Computed values

Crystal, Space group, Method, Effective density of valence states at 300 K [per cm³], Distance to the next valence band of its spin [eV], Distance to the valence top of the other spin [eV]
K3Sc3NpTe8, "R-3m, rhombohedral", r2SCAN+rVV10, 2.4e+19, 0.00, 0.23